{"compound": "SiTe3", "space_group": "I4/mcm, tetragonal", "method": "r2SCAN+rVV10", "density [g/cc]": 4.83, "decomposition energy ΔEd (compound minus competing phases) [meV per atom]": 278, "E_coh per atom [eV/atom]": 2.87, "Fermi-level density of states [per eV per atom]": 0.49}
{"compound": "Sr2MoO5", "space_group": "Pna2_1, orthorhombic", "method": "r²SCAN", "density [g/cc]": 5.28, "decomposition energy ΔEd (compound minus competing phases) [meV per atom]": 3, "E_coh per atom [eV/atom]": 5.76}